| Crystal | Space group | System | Functional | Remark | Change in boron 1s binding energy from its perfect-crystal value [eV] |
|---|---|---|---|---|---|
| BN | F-43m | Be on B's site next to C on N's site, charge 0, atom: B with 1 C at 1.55 Å and 3 N at 1.55 to 1.61 Å, 1.5 Å from the defect | PBEsol ΔSCF on r2SCAN geometries | such values missed their lab check, which had only other elements | -0.87 |